First-principles data

* hexagonal LuCuIn (space group P-62m): r²SCAN unscreened Drude plasma frequency ħω_p 4.14 eV, smallest principal Drude plasma energy ħω_p 2.71 eV, lowest plasmon excitation energy 13.60 eV, negative of the ratio of the real to the imaginary part of the permittivity at 633 nm 0.24, solar-weighted absorptance of an optically thick sample 41 %, daylight transmission at 10 nm thickness 25 %